Simulation summary

C15H7NO3S (P-1) | r2SCAN+rVV10 | nearest-neighbour bond length d(C–H): 1.07 Å | nearest-neighbour C–C distance: 1.21 Å | nearest-neighbour bond length d(C–O): 1.23 Å | nearest-neighbour bond length d(O–N): 1.23 Å | nearest-neighbour bond length d(C–S): 1.72 Å
ZnInGaTe2S2 (P1) | r2SCAN+rVV10 | electron density-of-states effective mass: 0.20 m_e | conduction band effective density of states Nc at 300 K: 2.2e+18 per cm³ | E_CB2 − E_CB1: 1.03 eV | hole effective mass mp*: 0.80 m_e | density-of-states mass md* for holes: 2.3 m_e | Nv at 300 K: 8.7e+19 per cm³